Calculated properties

r2SCAN+rVV10 run on (Ca, Hf)-codoped w-AlN with Ca on 8.33% and Hf on 8.33% of cation sites, unstressed, disorder represented by a single Al₄₀Ca₄Hf₄N₄₈ quasirandom cell finished: average Bader charge of Al = 2.49 e, average Bader charge of Ca = 1.43 e, average Bader charge of Hf = 2.33 e, average Bader charge of N = -2.39 e
optB88-vdW//rev-vdW-DF2 run on SiI2OCH3 adsorbed on Si-terminated TaSi2(10-12) (remark: the same calculation in rev-vdW-DF2 missed its lab check) finished: ΔE_form against gas-phase CH₄, H₂O, SiH₄, HI and H₂ = -2.68 eV
RPBE//r2SCAN+rVV10 run on fluorinated (010)-oriented beta-phase Ga₂O₃, fluorine areal density 11.6×10¹⁴ cm⁻², reaction Ga(hfac)* + 2 F* → Ga vacancy + GaF2(hfac)(g) at a top Ga atom (originally bonded to 3 F and 2 O), 1.37 nm² slab cell (remark: not checked against measurements; a state may be metastable; the surface is metastable, as it has a lower form) finished: energy to desorb the etch product = 1.20 eV
r2SCAN run on amorphous In-Zn oxide (In:Zn = 1:5), O atom (bonded to 1 In and 3 Zn at 1.94 to 2.19 Å), defect-free, quenched sample 2 (remark: such values missed their lab check; a learned potential made the glass) finished: ¹⁷O QCC (C_Q) = -3.21 MHz, quadrupolar asymmetry parameter ηQ = 0.84